First-principles data

CdZn5SeTe5 (space group P3m1), neutral selenium on the tellurium site (site 3 of 5), 36-site supercell, all Δμ = 0 relative to the elemental phases / DFT (LDA) (remark: doubtful: it includes the strain energy of another functional's geometry) / defect formation enthalpy ΔH_f: -0.21 eV
Sr6SiSn2 (space group P31m), neutral vacancy on the strontium sublattice (11-fold site), 27-site supercell, all Δμ = 0 relative to the elemental phases / mBEEF (remark: doubtful: it includes the strain energy of another functional's geometry) / defect formation enthalpy ΔH_f: 1.54 eV
MgZn7S7Se (space group P3m1), neutral vacancy on the zinc sublattice (site 2 of 7), 48-site supercell, all Δμ = 0 relative to the elemental phases / PBEsol+D3(BJ) (remark: doubtful: it includes the strain energy of another functional's geometry) / defect formation enthalpy ΔH_f: 3.98 eV
Pb4SSe3 (space group P21/m), neutral vacancy on the sulfur sublattice, 32-site supercell, all Δμ = 0 relative to the elemental phases / DFT (PBEsol) / defect formation enthalpy ΔH_f: 2.16 eV
SrRhGa3 (space group I4mm), neutral Rh vacancy, 25-atom cell, from the pure elements / DFT (r2SCAN) / defect formation enthalpy ΔH_f: 1.75 eV
Y2H2BrI3 (space group P3m1), neutral vacancy on the yttrium sublattice (site 1 of 2), 32-site supercell, all Δμ = 0 relative to the elemental phases / rev-vdW-DF2 / defect formation enthalpy ΔH_f: 8.61 eV
Ti2N2O (space group P1), neutral vacancy on the nitrogen sublattice (site 4 of 6), 30-site supercell, all Δμ = 0 relative to the elemental phases / DFT (PBEsol) (remark: doubtful: it relaxed to a cell whose proportions differ from the given one's by over 8%) / defect formation enthalpy ΔH_f: 1.11 eV
PdNb2Se6 (space group C2/m), neutral vacancy on the selenium sublattice (site 3 of 3), 27-site supercell, all Δμ = 0 relative to the elemental phases / DFT (r2SCAN) (remark: doubtful: it includes the strain energy of another functional's geometry) / defect formation enthalpy ΔH_f: 1.63 eV